B2 YZn in Pm-3m, +1% biaxial strain in the (001) plane | DFT-PBEsol | ρλ perpendicular to the c-axis 10.16 10⁻¹⁶ Ω m² | (ρλ)_c 10.59 10⁻¹⁶ Ω m² | strain-induced change in total energy 1.316 meV per atom | ⟨σ∥⟩ (tension positive) 0.957 GPa
Ca₂N in R3̄m, at 2 gigapascals | DFT-PBE | ρλ perpendicular to the c-axis 21.34 10⁻¹⁶ Ω m² | (ρλ)_c 201.4 10⁻¹⁶ Ω m²
RuAl in P6̄m2 | WC | ρλ perpendicular to the c-axis 11.70 10⁻¹⁶ Ω m² | (ρλ)_c 4.731 10⁻¹⁶ Ω m²
NbW₂ in I4/mmm | DFT-PBEsol | ρλ perpendicular to the c-axis 8.699 10⁻¹⁶ Ω m² | (ρλ)_c 10.29 10⁻¹⁶ Ω m²